Simulation summary

- SiH2(NHtBu)2 adsorbed on α-cristobalite SiO2(101) with 4.9 Si-CH3 per nm², coverage 0.61 per nm², intact: rev-vdW-DF2//r2SCAN+rVV10 (remark: not checked against measurements) energy of adsorption, negative when adsorption is favorable -0.47 eV
- WCl$_5$ adsorption complex on hydroxylated m-HfO$_2$(-111) (2.3 terminal OH/nm², 2.3 bridging OH/nm², 2.3 H$_2$O/nm²), coverage 0.76 per nm², intact: RPBE-D3//r2SCAN+rVV10 (remark: not checked against measurements; a bond of the surface opens) energy of adsorption, negative when adsorption is favorable -2.71 eV
- MeOH adsorbed on bare rutile TiO2(110), coverage 0.87 per nm², intact: r2SCAN+rVV10 (remark: depends on the slab's thickness) energy of adsorption, negative when adsorption is favorable -1.38 eV
- GaMe3 adsorbed on bare C54-TiSi2(001), coverage 0.64 per nm², intact: rev-vdW-DF2 (remark: not checked against measurements; the thin slab distorts; the surface is metastable, as it has a lower form; at best metastable, as a reacted form is lower in r2SCAN+rVV10) energy of adsorption, negative when adsorption is favorable -1.39 eV
- Si(CH$_3$)$_3$(N(CH$_3$)$_2$) on W(110): optB88-vdW//rev-vdW-DF2 (remark: the same calculation in rev-vdW-DF2 missed its lab check) E$_{ad}$ (negative = bound) -1.18 eV, formation energy w.r.t. CH$_4$(g) + NH$_3$(g) + SiH$_4$(g) + H$_2$(g) 0.97 eV
- InCl$_3$/Ge(100) adsorption system, bare p(2×2) substrate with buckled dimers, coverage 0.78 per nm², intact: r2SCAN+rVV10 (remark: this method missed its lab check; partly dissociated, with a bond stretched by over 18%; counts from the monomer, though the vapour can be largely dimers; at best metastable, as a reacted form is lower in r2SCAN+rVV10) energy of adsorption, negative when adsorption is favorable -2.76 eV
- SiI4 adsorbed on β-Si3N4(0001) with 6.0 NH2 and 6.0 NH per nm², coverage 0.67 per nm², intact: ωB97M-V//r2SCAN+rVV10 (remark: not checked against measurements) energy of adsorption, negative when adsorption is favorable -0.59 eV
- H2 adsorbed on Mo(110) precovered with 3.6 Br per nm², 1.12 nm² cell: RPBE//rev-vdW-DF2 (remark: the same calculation in rev-vdW-DF2 missed its lab check on clean surfaces) E$_{ad}$ (negative = bound) -0.14 eV
- pyridine adsorbed on Si0.5Ge0.5(100)-(2×1), with one H on each dimer atom, coverage 0.82 per nm², intact: RPBE-D3//r2SCAN+rVV10 (remark: not checked against measurements; one random arrangement of the alloy) energy of adsorption, negative when adsorption is favorable -0.29 eV
- H$_2$O$_2$ adsorbed on hydroxylated hexagonal La$_2$O$_3$(0001) with 10.0 OH per nm², coverage 0.83 per nm², intact: r2SCAN+rVV10 (remark: not checked against measurements; one of several forms of this termination; the surface is metastable, as it has a lower form) energy of adsorption, negative when adsorption is favorable -1.29 eV
- SiH$_4$ adsorption complex on hydroxylated m-ZrO$_2$(-111) (2.3 terminal OH/nm², 2.3 bridging OH/nm², 2.3 H$_2$O/nm²), coverage 0.75 per nm², intact: rev-vdW-DF2//r2SCAN+rVV10 (remark: not checked against measurements) energy of adsorption, negative when adsorption is favorable -0.30 eV
- HCOOH on Si(100)-(2×1) bearing a NH$_2$–H pair on every dimer in the same-side (non-alternating) arrangement along the row, coverage 0.85 per nm², intact: rev-vdW-DF2//r2SCAN+rVV10 (remark: not checked against measurements; at best metastable, as a reacted form is lower in r2SCAN+rVV10) energy of adsorption, negative when adsorption is favorable -0.65 eV
- isobutane adsorbed on hydroxylated α-Al2O3(0001), with 15.3 bridging OH per nm², coverage 0.73 per nm², intact: HSE06-D3//r2SCAN+rVV10 (remark: not checked against measurements) energy of adsorption, negative when adsorption is favorable -0.42 eV
- EtOH adsorbed on bare RuO2(110), coverage 0.85 per nm², intact: r2SCAN+rVV10 in VASP (remark: this method missed its lab check; may be in another magnetic state; the slab's magnetism is unchecked; the slab's magnetism is probably much exaggerated) energy of adsorption, negative when adsorption is favorable -0.81 eV
- Zr(NMe2)4 adsorbed on Ru(0001), with a quarter layer of O in hcp hollows (2×2), coverage 0.99 per nm², intact: vdW-DF2 (remark: not checked against measurements) energy of adsorption, negative when adsorption is favorable -1.92 eV
- atomic I adsorbed on Si-terminated TiSi(210) (axes b < c < a): RPBE//rev-vdW-DF2 (remark: the same calculation in rev-vdW-DF2 missed its lab check) E$_{ad}$ (negative = bound) -2.09 eV, formation energy ΔE$_f$ with respect to gaseous HI and H$_2$ -1.06 eV